First-principles data

When Pb₂RuO₄ [P4₂/mbc, no. 135] is calculated with DFT (r2SCAN), the volume is 16.6 Å³/atom.

We ran DFT (r2SCAN) on Hf₂TaMoMn₅ [R-3m, no. 166] and found that its volume is 15.4 Å³/atom.

We ran DFT (r2SCAN) on MnTiN2 [P63mc] and found that its volume is 10.7 Å³/atom.

When Al₄Ge₃ [P2/m, no. 10] is calculated with DFT (r2SCAN), the volume is 19.3 Å³/atom.